Simulation summary

compound  case  theory  remark  O–N bond length [Å]  largest harmonic vibrational wavenumber with only the defect atoms free to move [cm-1]  net Bader charge of that oxygen atom [e]  net Bader charge of that nitrogen atom [e]
N on O's site in amorphous In-Ga-Zn oxide (In:Ga:Zn = 1:1:4)  charge +1, as N bonded to an O, with O bonded to Zn at 1.91 Å, Zn at 1.94 Å, and N bonded to Zn at 1.98 Å, Zn at 1.99 Å, Zn at 2.05 Å  r2SCAN  a learned potential made the glass  1.524  779  -0.90  -0.89
nitrogen incorporated in place of oxygen in an amorphous InGaZnO₄ network quenched at 270 kelvin per picosecond  charge +1, as N bonded to an O, with O bonded to Ga at 1.86 Å, In at 2.46 Å, and N bonded to Zn at 1.95 Å, Zn at 2.01 Å, In at 2.16 Å  r2SCAN  a learned potential made the glass  1.515  796  -0.90  -0.84